DFT results

crystal; symmetry; system; theory; remark; ΔE_overall per atom removed [eV]
F-covered monoclinic HfO2(-111), 18.3 F atoms/nm²; -; "reaction Hf* + 4 F* + 2 HCl(g) → Hf vacancy + HfF2Cl2(g) + 2 HF(g) at a top Hf atom (originally bonded to 6 F; already out on the surface, 6.3 Å from its lattice site), with surface reconstruction, 1.31 nm² surface cell"; rev-vdW-DF2//r2SCAN+rVV10; "r2SCAN+rVV10 missed its lab check on which materials etch; the surface has many rebuilt forms, and lower ones may exist; the surface is metastable, as it has a lower form"; 2.43
bulk SnF4 crystal; I4/mmm; etch reaction SnF4(s) + 2 CH3CN(g) → SnF4(CH3CN)2(g); HSE06-D3(BJ)//r2SCAN+rVV10; only r2SCAN+rVV10 has a lab check's verdict; 0.49